Simulation summary

## SnGe3 (P-3m1), -1.6% biaxial strain in the (0001) plane
PBEsol results
calculated bandgap: 0.00 eV